Q: What does r2SCAN+rVV10 on rescaled PBEsol geometries give for the solute Ag on the (111) surface of Al (Fm-3m) ((332) vicinal, no reconstruction, step B (close-packed, triangular microfacet), 13.1 Å terraces, 1 Ag/8.5 Å of step) (remark: this method missed its lab check; sensitive to the k-mesh)?
A: The E_terrace − E_step (total energies at the most stable site of each kind, positive if the step is preferred) is 0.25 eV, the step energy change Δβ per unit length (Ag moved from terrace to step) is -29 meV/Å, the log₁₀(θ_step/θ_terrace) for the most favorable step and terrace sites in the dilute Boltzmann limit at 25 °C is 4.2, the log₁₀(θ_step/θ_terrace) for the most favorable step and terrace sites in the dilute Boltzmann limit at 200 °C is 2.7 and the log₁₀(θ_step/θ_terrace) for the most favorable step and terrace sites in the dilute Boltzmann limit at 400 °C is 1.9.

Q: What does r2SCAN+rVV10 on rescaled PBEsol geometries give for adsorbed atomic I on the (100) surface of Cu (Fm-3m) (non-reconstructed (9 -1 1) slab, steps ∥ [011], 11.4 Å terraces, 7.6 Å of step per I atom) (remark: this method missed its lab check; the binding is too near zero to tell its sign)?
A: The E_terrace − E_step (total energies at the most stable site of each kind, positive if the step is preferred) is 0.02 eV, the step energy change Δβ per unit length (I moved from terrace to step) is -3 meV/Å, the log₁₀(θ_step/θ_terrace) for the most favorable step and terrace sites in the dilute Boltzmann limit at 25 °C is 0.3, the log₁₀(θ_step/θ_terrace) for the most favorable step and terrace sites in the dilute Boltzmann limit at 200 °C is 0.2 and the log₁₀(θ_step/θ_terrace) for the most favorable step and terrace sites in the dilute Boltzmann limit at 400 °C is 0.1.